Calculated properties

Formula; Space group; Case; Functional; Remark; Magnetic moment per atom [Bohr magnetons per atom]
strontium nickel oxide Sr2NiO4; I4/mmm; spins antiparallel between neighbouring (110) planes; HSE06; -; 0.00
bcc elemental rhodium; -; -; r²SCAN+SOC; doubtful; 0.76
uranium tungsten boride UWB4; Cmmm; biaxial ε∥ = +1%, (001) plane; HSE06; doubtful; 0.30
Cr2TiTaN4; Cm; -; PBEsol; -; 0.00